When a surface N atom (bonded to 2 H and 2 Si; donating 2 H bonds to N; 1.4 Å below the adsorbate-free surface's top heavy atom) beside the adsorbed product of the step N-TaCl4* + NH3 → N-TaCl3(NH2)* + HCl (earlier: TaCl5 binds at N-H and loses Cl as HCl) on β-Si3N4(0001) surface with 6.0 NH2 and 6.0 NH groups per nm² (adsorbate coverage of 0.67 per nm²) is calculated with PBEsol ΔSCF on r2SCAN+rVV10 geometries (remark: its lab check passed, but had no case like this; the product may have lower forms), the core-level N 1s binding energy (from the vacuum level of the adsorbate-free surface, calibrated to one measured line) is 402.76 eV and the core-level N 1s binding-energy shift (relative to the substrate's own line) is 2.21 eV.
We ran PBEsol ΔSCF on r2SCAN+rVV10 geometries on an N atom (in C6H16HfN2; bonded to 2 C and Hf; one of 2 alike) of the adsorbed product of the step O-H* + O-Hf(NEtMe)3* → (O)2Hf(NEtMe)2* + HNEtMe (earlier: Hf(NEtMe)4 binds at O-H and loses NEtMe as HNEtMe) on amorphous SiO2 surface with OH at an areal density of 4.1 nm⁻² (adsorbate coverage of 0.69 per nm²) (remark: its lab check passed, but had no case like this; one small patch, and a learned potential made the glass; the surface is metastable, as it has a lower form; the product may have lower forms) and found that its core-level N 1s binding energy (from the vacuum level of the adsorbate-free surface, calibrated to one measured line) is 403.40 eV.
We ran PBEsol ΔSCF on r2SCAN+rVV10 geometries on an N atom (bonded to 2 H and N, and to Ru of the surface; one of 2 alike) of intact adsorbed N2H4 on clean Ru(0001) surface (adsorbate coverage of 0.99 per nm²) and found that its core-level N 1s binding energy (from the Fermi level, calibrated to one measured line) is 401.01 eV.
When an N atom (bonded to 2 C and Si, and to Ti of the surface) of intact adsorbed trimethyl(pyrrolidino)silane on pristine TiN(100) (adsorbate coverage of 0.86 per nm²) is calculated with RPBE ΔSCF on r2SCAN+rVV10 geometries (remark: its lab check passed, but had no case like this; the hole is probably overscreened in this small cell), the core-level N 1s binding energy (from the Fermi level, calibrated to one measured line) is 400.20 eV and the core-level N 1s binding-energy shift (relative to the substrate's own line) is 2.98 eV.
We ran RPBE ΔSCF on r2SCAN+rVV10 geometries on an N atom (bonded to O, and to 3 Mo of the surface) of intact adsorbed NO on clean Mo(110) surface (adsorbate coverage of 0.89 per nm²) and found that its core-level N 1s binding energy (from the Fermi level, calibrated to one measured line) is 398.12 eV.